Mo atom occupying the N lattice site of a freestanding h-BN single layer / hybrid DFT (HSE06) (remark: such sites, shapes and spins missed their lab check) / Mo–B bond length to the nearest neighbor (q = -1) 2.09 angstrom / Bader net charge on molybdenum in charge state -1 0.04 e